We ran DFT-r2SCAN on tetragonal Cu10ZnNiTe8 (copper zinc nickel telluride) (P-4, tetragonal) and found that its net magnetization is 0.00 Bohr magnetons per atom.